MACE-MPA-0 (machine-learned potential) run on FeIr3 (Pm-3m), Sn substituting for Ir, 1 in 24 finished: substitution energy E_sub = 0.59 eV
r²SCAN run on Sn2Si3 (No. 8), antimony atom occupying a tin lattice site (SbSn) (site 1 of 4), 1 in 12 finished: substitution energy E_sub = 0.70 eV
PBEsol run on α-strontium metasilicate, calcium atom occupying a strontium lattice site (CaSr) (site 2 of 2), 1 in 6 finished: substitution energy E_sub = 0.17 eV
LDA run on Cu2HgSiSe2Te2 (C2), Cl substituting for Se, 1 in 8 (remark: doubtful: it includes the strain energy of another functional's geometry) finished: substitution energy E_sub = 0.45 eV
r²SCAN+D3(BJ) run on wolframite-type scandium niobate, yttrium atom occupying a scandium lattice site (YSc), 1 in 4 finished: substitution energy E_sub = -0.18 eV
PBEsol run on Sc2TiB6 (No. 162), lutetium atom occupying a scandium lattice site (LuSc), 1 in 12 finished: substitution energy E_sub = 0.65 eV
optB88-vdW run on HfPt2SSe5 (No. 156), phosphorus atom occupying a selenium lattice site (PSe) (site 5 of 5), 1 in 20 (remark: doubtful: it includes the strain energy of another functional's geometry) finished: substitution energy E_sub = 1.55 eV
HSE06 run on Zr8Al4CN3 (P-3m1), Si substituting for Al (site 2 of 2), 1 in 12 finished: substitution energy E_sub = -0.10 eV
vdW-DF2 run on Tl2CuAsO4 (No. 4), antimony atom occupying an arsenic lattice site (SbAs), 1 in 4 (remark: doubtful: it includes the strain energy of another functional's geometry) finished: substitution energy E_sub = 0.44 eV
MACE-MPA-0 (machine-learned potential) run on CrWN2 (Cm), Al substituting for Cr, 1 in 8 finished: substitution energy E_sub = -1.42 eV
HSE06 run on PtN2O2 (No. 166), nickel atom occupying a platinum lattice site (NiPt), 1 in 7 (remark: doubtful: it includes the strain energy of another functional's geometry) finished: substitution energy E_sub = -0.16 eV
PET-OMat-S (machine-learned potential) run on Ti2MnRh2CoAl2 (No. 115), iron atom occupying a cobalt lattice site (FeCo), 1 in 4 finished: substitution energy E_sub = 0.32 eV
MACE-MPA-0 (machine-learned potential) run on Au8Ag3Al2 (No. 65), germanium atom occupying an aluminum lattice site (GeAl), 1 in 4 (remark: doubtful: it relaxed to a cell whose proportions differ from the given one's by over 8%) finished: substitution energy E_sub = 1.23 eV
r²SCAN+D3(BJ) run on WVS2Te2 (No. 187), antimony atom occupying a vanadium lattice site (Sb(V)), 1 in 4 finished: substitution energy E_sub = 3.03 eV
r²SCAN+rVV10 run on Nb2W2S5Se3 (No. 1), chlorine atom occupying a selenium lattice site (ClSe) (site 1 of 3), 1 in 6 finished: substitution energy E_sub = 0.32 eV
rVV10 run on BiInSb6Te12 (No. 1), cadmium atom occupying an antimony lattice site (CdSb) (site 4 of 6), 1 in 12 finished: substitution energy E_sub = 0.01 eV
HSE06 run on HfWSi (No. 62), rhenium atom occupying a tungsten lattice site (ReW), 1 in 8 finished: substitution energy E_sub = -0.03 eV
r²SCAN run on Zn4SSeTe2 (No. 160), bromine atom occupying a selenium lattice site (BrSe) (site 2 of 2), 1 in 6 finished: substitution energy E_sub = 1.55 eV
PBEsol run on KTlCl2 (No. 160), barium atom occupying a potassium lattice site (BaK), 1 in 7 finished: substitution energy E_sub = -0.65 eV
LDA run on NiTa2O6 (P42/mnm), V substituting for Ta, 1 in 8 (remark: doubtful: it includes the strain energy of another functional's geometry) finished: substitution energy E_sub = 2.26 eV
r²SCAN+rVV10 run on SrGa2B2O7 (R32), Ge substituting for B, 1 in 8 (remark: doubtful: it includes the strain energy of another functional's geometry) finished: substitution energy E_sub = 3.75 eV
optB88-vdW run on BaSb3 (No. 12), silicon atom occupying an antimony lattice site (SiSb) (3-fold site), 1 in 24 (remark: doubtful: it includes the strain energy of another functional's geometry) finished: substitution energy E_sub = 0.60 eV
PBEsol run on ZrTiGe2O8 (No. 3), silicon atom occupying a germanium lattice site (SiGe) (site 1 of 2), 1 in 4 finished: substitution energy E_sub = -2.96 eV
r²SCAN run on HfNbTi3C5 (No. 160), tantalum atom occupying a titanium lattice site (TaTi) (site 3 of 3), 1 in 12 finished: substitution energy E_sub = 0.28 eV
PBEsol run on Sr2Rh5Zn5 (No. 47), sodium atom occupying a strontium lattice site (NaSr) (next to 12 Rh and 6 Zn), 1 in 4 finished: substitution energy E_sub = 1.88 eV
vdW-DF2 run on Bi2O2Te (bismuth oxytelluride) (No. 139), tin atom occupying a bismuth lattice site (SnBi), 1 in 10 (remark: doubtful: it includes the strain energy of another functional's geometry) finished: substitution energy E_sub = -0.28 eV
HSE06 run on WMoS2Se2, Cl substituting for S (next to 2 Mo and 1 W) in a sheet, 1 in 12 (remark: doubtful) finished: substitution energy E_sub = 1.51 eV
r²SCAN+SOC run on YScZn6 (No. 123), mercury atom occupying a zinc lattice site (HgZn) (next to 8 Zn), 1 in 24 (remark: doubtful: it includes the strain energy of another functional's geometry) finished: substitution energy E_sub = 0.14 eV
PBEsol run on Mg2ZrTiN4 (No. 10), scandium atom occupying a zirconium lattice site (ScZr), 1 in 4 finished: substitution energy E_sub = 0.97 eV
PET-OMAD-S (machine-learned potential) run on TiSn3S7Te (P3m1), As substituting for S (site 2 of 7), 1 in 21 (remark: doubtful: it includes the strain energy of another functional's geometry) finished: substitution energy E_sub = 1.80 eV
LDA run on YCuAl (No. 157), indium atom occupying an aluminum lattice site (InAl), 1 in 9 (remark: doubtful: it includes the strain energy of another functional's geometry) finished: substitution energy E_sub = 0.05 eV
vdW-DF2 run on In3GaSe4 (P-6m2), Sb substituting for Se (site 1 of 4), 1 in 24 (remark: doubtful: it includes the strain energy of another functional's geometry) finished: substitution energy E_sub = 1.23 eV